Calculated properties

Formula	Symmetry	Case	Method	Remark	Result
gas-phase ligand exchange Hf(N(CH3)2)3Cp + AlH3 → HfH(N(CH3)2)2Cp + AlH2(N(CH3)2)	-	-	ωB97X-D3(BJ)	-	r_Hf–H (new bond in product 1) 1.88 Å; Mayer bond order of the new Hf-H bond in the first product 0.98; q_Hf (Hirshfeld, product 1) 0.54 e; Al-N bond length in the second product (bond formed by the reaction) 1.77 Å; second-product Mayer bond order for the newly created Al–N bond 1.20; net charge on Al in the second product from Hirshfeld population analysis 0.49 e
ordered Hf0.5Zr0.5O2	Cmmm, No. 65	Ta_Hf	HSE06	spin-orbit coupling matters here, and is left out; less sure for a partly filled d or f shell; a charge may not be stable; the carriers may be the host's own; the host's gap may be too narrow; this method missed its lab check	(0/3−) level's depth below the conduction band minimum 0.22 eV
an extra Mo atom in amorphous Sc2O3	-	charge +3, Fermi level at mid-gap, mean over cells' lowest sites	r2SCAN+rVV10 on r2SCAN geometries	not checked against measurements; a learned potential made the glass	dissolution energy relative to bulk Mo -0.62 eV; incorporation energy relative to an isolated Mo atom -6.61 eV
interstitial Mn atom in porous organosilicate glass (SiCOH) with two methyls per three Si atoms	-	net charge 0, mean of per-cell minimum-energy sites	r2SCAN	not checked against measurements; the glass is a bond-switching model	dissolution energy relative to bulk Mn 2.23 eV; incorporation energy relative to an isolated Mn atom -0.99 eV
SiO2 film on (1-100)-oriented 4H-SiC	-	O atom (bonded to 1 C at 1.52 Å and 2 Si at 1.83 to 1.91 Å; 4.5 Å from the defect's centre; 1.0 Å into the amorphous SiO2 from the interface) at an O vacancy (charge +2; 0.3 Å into the amorphous SiO2 from the interface) in a stack	r2SCAN ΔSCF on HSE06 geometries	atoms' shifts narrowly missed their lab check; one small model of the interface	ΔBE(O 1s) vs. the interior mean of defect-free amorphous SiO2 2.22 eV
excess bromine atom in a-Ta36Si14N50	-	averaged over cells, 50% occupancy of the most stable site in equilibrium with ideal Br2 gas	RPBE on rescaled r2SCAN geometries	not checked against measurements; a most stable site has a host atom moved to another place, and a lower one may have been missed; the glass itself settled at a site, which makes this unsure; a learned potential made the glass	decimal logarithm of the gas-phase pressure in bar at 25 °C 29.6; decimal logarithm of the gas-phase pressure in bar at 100 °C 25.6; decimal logarithm of the gas-phase pressure in bar at 400 °C 18.3
the gas-phase dissociative ionization e⁻ + LaCl3(NMe3) → LaCl2(NMe3)⁺ + Cl + 2 e⁻	-	-	r2SCAN-D4//ωB97X-D3(BJ)	not checked against measurements	minimum energy thermochemically required for the reaction at 0 K 10.55 eV
a-InGaZnO (In:Ga:Zn = 1:4:1)	-	O atom (bonded to 3 Ga; 2.78 Å from the defect) at an O vacancy (charge 0; the missing O was bonded to 2 Ga and 1 Zn; nearest metals Zn at 1.3 Å, Ga at 1.5 Å, Ga at 2.9 Å, Ga at 3.2 Å and Ga at 3.3 Å)	r2SCAN	such values missed their lab check; a learned potential made the glass	¹⁷O NMR quadrupolar coupling parameter C_Q 6.05 MHz; EFG asymmetry parameter η 0.41
otherwise bare Ge(001)-(2×1)	-	reaction CH3* → CH2* + H* (decomposition of an adsorbed fragment; the group's H moves to a surface Ge atom that is three or more bonds from its site) at the two atoms of one dimer (Ge-CH3 and Ge-H), 2.56 nm² simulation cell	transition-state theory on r2SCAN+rVV10	this method missed its lab check on barriers; a lower path may exist; may be too high, as neighbouring dimers tilt alike at a saddle	log10 of the rate coefficient for crossing the barrier, in s⁻¹, at 300 °C -11.3; log10 of the rate coefficient for crossing the barrier, in s⁻¹, at 400 °C -7.7; log10 of the rate coefficient for crossing the barrier, in s⁻¹, at 500 °C -5.0
PF2(a) → PF(a) + F(a) on the Al-terminated (100) face of NiAl	-	-	harmonic transition-state theory on RPBE//rev-vdW-DF2	further bonds break past the saddle	base-10 logarithm of the per-site reverse rate constant in s⁻¹ at 300 °C and unit coverages 1.3
2H-WSe2 (P63/mmc) with a substitutional Re_W density of 3.2×10²⁰ cm⁻³ (2% of the W sublattice)	-	bulk layered material, dopants in the neutral charge state, periodically repeated, pristine-host r2SCAN+rVV10 cell, C2v (mm2) point symmetry at the dopant site, without SOC	r2SCAN on r2SCAN+rVV10 geometries	not checked against measurements; another form is close in energy, and other methods may prefer it	doped-to-undoped conduction band velocity ratio at the filling level for one electron per dopant, corrected for supercell band folding 0.90; spectral weight of the unfolded conduction band at the hypothetical EF for n = N_dopant 68 %; fraction of conduction-band weight on rhenium at the level one electron per dopant would fill to 8.3 %; contribution of the replaced host atom to the conduction band before doping, at the Fermi level for one electron per dopant 1.3 %
β-Ga2O3 (C2/m) with V on 8.33% of the Ga sites (3.2×10²¹ cm⁻³)	-	periodic array of neutral dopants, site beside 6 O, at the undoped r2SCAN lattice, no spin-orbit coupling	TASK on r2SCAN geometries	not checked against measurements	calculated mean energy of the second-lowest majority-spin V d level in the gap above the valence band edge 3.50 eV; calculated bottom of the second-lowest majority-spin V d level in the gap (above the valence band edge) 3.45 eV; calculated top of the second-lowest majority-spin V d level in the gap (above the valence band edge) 3.52 eV; filling of the second-lowest in-gap V d level (majority spin) 0.0 %; share on V of the second-lowest majority-spin V d level in the gap 89 %